Simulation summary

## loss of one O atom from adsorbed MoO₂Br₂ to the Mo(110) surface, leaving MoOBr₂* and O*, at a CO precoverage of 10.7 per nm², 1.12 nm² cell
RPBE//rev-vdW-DF2 results
remark: the saddle has no imaginary mode on a rigid slab; any barrier to entering the layer is left out; further bonds break past the saddle
apparent activation barrier, referenced to the gas-phase reactant: 2.68 eV

## overall reaction PtF₆(g) + (3/2) CH₃OH(g) = Pt(s) + (3/2) CO(g) + 6 HF(g)
ωB97M-V with measured sublimation enthalpies results
remark: this method missed its lab check
enthalpy of reaction at 298 K: -9.72 eV

## bilayer of boron phosphide on MoSSe (S-Mo-Se from the bottom) midway between AbA Ba and AbA Cb stacking, sites lettered from the bottom, anions in capitals, strained to a common lattice
r2SCAN+rVV10 results
remark: not checked against measurements
E − E(AbA Ba): -3.60 meV per unit cell
vertical separation between the closest atomic planes of neighboring layers: 3.604 angstrom
Δφ (electrostatic potential in vacuum, above minus below): 863.5 mV

## 2H-MoS₂ (space group P63/mmc) with Re replacing 3.12% of the Mo atoms (5.8×10²⁰ cm⁻³), bulk layered crystal, periodic array of neutral dopants, at the undoped r2SCAN+rVV10 lattice, no spin-orbit coupling
LAK on r2SCAN+rVV10 geometries results
remark: not checked against measurements
n/N_D: 1

## alpha-arsenic tritelluride, point defect Ir_As, on the 4i site with 6 Te neighbours at a mean 2.87 Å, in the growth that favours it most, with chemical potentials relative to the elements of -1.91 eV for Ir and -0.02 eV for As
r2SCAN+rVV10 with HSE06 band edges results
remark: a lower state may be missing; not checked against measurements
formation energy (charge 0, Fermi level at VBM): 1.08 eV
formation energy (charge -2, Fermi level at VBM): 2.67 eV
E_form (E_F at midgap): 1.08 eV

## Ge(100)-(2×1) slab, one SH plus one H per dimer, every SH on the same row side, etch step (*Ge)2(*GeH)Ge(SH) + H2O(g) → (*Ge)2(*GeH)Ge(OH) + H2S(g) (H2O replacing SH), at a site where one Ge atom starts bonded to S at 2.26, Ge at 2.45, Ge at 2.46, Ge at 2.50 Å, 1.28 nm² cell
ωB97M-V//r2SCAN+rVV10 with a CCSD(T) cluster correction results
remark: not checked against measurements
E_ads before reaction (negative = bound): -0.39 eV
reaction energy at infinite separation of both reactants and products: 0.53 eV
ΔE_rxn (separated reactants → adsorbed products, before desorption): 0.25 eV
desorption energy of the product molecule: 0.28 eV

## osmium in P6₃/mmc, No. 194, tin diffusion by exchange with a vacancy, on Os's site, paired with a vacancy of Os
DFT-r2SCAN results
Bader atomic charge of tin in the transition-state configuration: 0.85 e
transition-state tin magnetic moment: 0 μ_B
defect relaxation volume in the saddle-point configuration: 4.3 Å3
shortest Sn–Os separation in the transition-state geometry: 2.70 angstrom

## exit-channel complex of the gas-phase InHCl₂ + AlH₃ → InH₂Cl + AlH₂Cl ligand exchange, singlet
PBE0-D3(BJ)//ωB97X-D3(BJ) results
remark: not checked against measurements
enthalpy relative to the separated reactants at 298 K: -196.8 kJ mol⁻¹

## C at an interstitial site near the interface between (11̄00)-oriented 4H-SiC and its SiO₂ overlayer, 1.0 Å into the amorphous SiO2 from interface 2, bonded to 1 C + 1 O at charge +2, bonded to 1 C + 1 O + 1 Si at charge -2
DFT-HSE06 results
remark: one site in one model; includes a wider rearrangement of the stack; the defect moves or rebonds away from this site; not converged with the cell's size; this method missed its lab check
defect level (+2/0) above E_V of 4H-SiC: 0.20 eV
(+2/0) level below E_C of 4H-SiC: 2.94 eV
(+2/0) charge transition level above the a-SiO₂ VBM: 2.67 eV
E_CBM(a-SiO₂) − ε(+2/0): 4.80 eV

## the gas-phase protolysis MoCl4 + CH3SH → Mo(CH3S)Cl3 + HCl
ωB97X-D3(BJ) results
transition-state entropy relative to the separated reactants at 298 K and 1 bar for the triplet pathway: -154.7 J/(mol K)
zero-point component of ΔH‡ for the S = 1 pathway vs. separated reactants: -5.3 kJ mol⁻¹

## amorphous phase of In-Ga-Zn-O with 1:2:1 cation stoichiometry, Ga atom (neighbours O at 1.83, 1.92, 1.94 and 1.99 Å; H at 1.70 Å; nearest metal Ga at 2.97 Å; 1.7 Å from the defect) at an O vacancy holding two H (charge 0; as two H on metals; the missing O was bonded to 2 In, 1 Ga and 1 Zn; nearest metals Zn at 2.1 Å, In at 2.2 Å, Ga at 2.3 Å, In at 2.4 Å and In at 3.3 Å)
LAK ΔSCF on r2SCAN geometries results
remark: not checked against measurements; a learned potential made the glass
Ga 2p BE shift vs. mean Ga BE of the defect-free film: -0.36 eV

## adsorbate-free MgO(100), ordered monolayer of the amine C6H7N (R-NH2 → RNH2*, R = phenyl)
optB88-vdW on rev-vdW-DF2 geometries results
remark: this kind of calculation missed its lab check; at one density or more, not every molecule is bonded to the surface
coverage Γ of lowest E per molecule (tested at 3.25, 3.79 and 4.55): 3.25 molecules/nm²